HSE06 hybrid DFT run on MgZnO₂ [R3̄m], +1.6% [0001] uniaxial strain, lateral dimensions fixed finished: theoretical energy gap = 3.91 eV [experiment: Mg0.5Zn0.5O (alloy): band gap 4.5 eV (film, metastable solid solution)]
HSE06 hybrid DFT run on GdOBr [P4/nmm] finished: theoretical energy gap = 3.04 eV